Computed values

Formula & Symmetry & Case & Theory & avg. transverse strain ε$_{T}$ [%] \\
\hline
Al5As2Sb3 & R-3m & +2% uniaxial strain along [0001] & DFT-r2SCAN & -0.583 \\